DFT results

crystal  case  theory  remark  ω_harm (intensity-weighted mean) [1/cm]
α-cristobalite SiO2(101) with 4.9 single silanols per nm²  band of the symmetric C-H stretch of CH3 bonded to N (6 modes per cell) at the reacting site after the step Mg-O-H* + Hf(NMe2)4 → Mg-O-Hf(NMe2)3* + HNMe2 (earlier: MgCp2 binds at O-H and loses Cp as CpH, then H2O replaces the grafted group's Cp with OH, releasing CpH), 1.6 nm² cell  DFT (PBEsol)  such values missed their lab check in r2SCAN+rVV10; the product may have lower forms  2871